Q: What does ωB97M-V with measured sublimation enthalpies give for the reaction MoH2(EtCp)2(g) + 2 (CH3)2NNH2(g) → Mo(s) + 2 CH3NCH2(g) + 6 C2H4(g) + 2 HCN(g) (remark: this method missed its lab check)?
A: The enthalpy change of the reaction at 298 K is 4.43 eV.